Simulation summary

AlBNP (space group P3m1) by HSE => calculated largest gap near E$_F$ 1.204 eV, calculated electronic gap between occupied and empty levels 1.204 eV